Within optB88-vdW//rev-vdW-DF2, CH2CHC adsorbed on θ-CuAl2(001) with Al termination (remark: the same calculation in rev-vdW-DF2 missed its lab check) is found to have a formation energy (against CH4(g) and H2(g)) of 2.89 eV. Within transition-state theory on r2SCAN+rVV10, the reaction AlCl3(g) → AlCl2* + Cl* (dissociative adsorption; AlCl2 goes to the N atom and Cl to the Al atom) at two bonded surface atoms (bare Al and bare N) on clean AlN(10-10) surface (cell cross-section 1.23 nm² parallel to the surface) (remark: this method missed its lab check on barriers) is found to have a log10 of the rate constant of crossing the barrier in s⁻¹ (from the adsorbed state, 1100 °C) of 11.6, a log10 of the rate constant of crossing the barrier in s⁻¹ (from the adsorbed state, 1350 °C) of 11.7 and a log10 of the rate constant of crossing the barrier in s⁻¹ (from the adsorbed state, 1600 °C) of 11.8. Br on a lattice site (Br(Si)) in silicon (dopant-favourable growth limit, (Δμ_Br, Δμ_Si) = (-1.15, 0) eV with respect to the elements) was studied in r2SCAN with HSE06 band edges (remark: not checked against measurements), where its formation energy with Fermi level at valence band top (charge +2) equals 3.26 eV, its formation energy with Fermi level at valence band top (charge +1) equals 3.51 eV, its formation energy with Fermi level at valence band top (charge 0) equals 4.42 eV, its formation energy with Fermi level at valence band top (charge -1) equals 5.82 eV and its formation energy with Fermi level in mid gap equals 4.08 eV. Within LAK on r2SCAN geometries, a Ga atom (bonded to 5 O; 3.94 Å from the defect) at interstitial H (charge -1; as a hydroxyl; nearest metals Ga at 2.4 Å, Zn at 2.6 Å, In at 2.6 Å, Ga at 3.0 Å and Ga at 3.1 Å) in amorphous InGaZnO4 of low density (4.75 g/cm³) (remark: such values missed their lab check; a learned potential made the glass; metals trap two of the electrons, and in HSE06 such forms are almost never as stable as charge +1; includes a lasting rearrangement of the glass) is found to have a quadrupole coupling C_Q of ⁷¹Ga of -8.4 MHz. gaseous ZnEt(NEt2) (name: (diethylamido)(ethyl)zinc) was studied in ωB97M-V without VV10//ωB97X-D3(BJ) (remark: not checked against measurements), where its mean static electronic polarizability equals 16.7 Å³. F atom loss from gaseous PHF to form PH was studied in B2GP-PLYP-D3(BJ)//ωB97X-D3(BJ) (remark: not checked against measurements), where its bond dissociation energy at 0 K equals 4.64 eV. Within LDA, monoclinic (P21/c) HfO2 with Ba on 3.12% of the cation sites and compensating vacancies on 1.56% of the O sites (clamped to the polar phase's (001) plane at -2% biaxial strain, in its own lowest orientation, one quasi-random Hf31BaO63 cell) (remark: not checked against measurements) is found to have a mean static permittivity (at fixed strain) of 16.9, a static permittivity normal to the film (at fixed strain, with its long axis along the film's normal and its twofold axis in the film's plane) of 14.8, a mean optical permittivity of 5.03, a lowest principal static permittivity (at fixed strain) of 14.3, a middle principal static permittivity (at fixed strain) of 17.9 and a highest principal static permittivity (at fixed strain) of 18.6. Within a collision-limit estimate on PBE0-D3(BJ), the gas-phase reaction [InBr]2 → 2 InBr (remark: not checked against measurements) is found to have a log10 of an upper bound on the high-pressure rate constant in s⁻¹ (200 °C) of 6.9, a log10 of an upper bound on the high-pressure rate constant in s⁻¹ (300 °C) of 8.6 and a log10 of an upper bound on the high-pressure rate constant in s⁻¹ (400 °C) of 9.8. Ethanol adsorbed on bare TiN(100) (1.16 nm² cell, gas at 10 Pa) was studied in transition-state theory on rev-vdW-DF2//r2SCAN+rVV10 (remark: not checked against measurements), where its log10 of the equilibrium fractional coverage by the intact molecule, ignoring reactions (250 °C) equals -5.7. Within r2SCAN, Ag at the hcp Ru Σ7 (21-30)[0001] symmetric tilt GB (on the most open Ru site of the GB, 1 solute/0.61 nm²) (remark: this method missed its lab check) is found to have a segregation energy from a substitutional site in bulk Ru (negative if bound) of -1.53 eV. Within r2SCAN+rVV10, Mg grown pseudomorphically on Hf(0001) (film thickness of 3 monolayers) (remark: the slab's magnetism may be an artefact) is found to have a work function of 4.00 eV, a shortest distance from the first layer to substrate Hf of 3.20 Å and a magnitude of the top layer's Hirshfeld spin moment per atom of 0.00 μB. the gas-phase dissociative electron attachment e⁻ + pyrrolidine → NC4H8⁻ + H was studied in PBE0-D3(BJ)//ωB97X-D3(BJ) (remark: not checked against measurements), where its thermochemical threshold energy at 0 K equals 3.25 eV.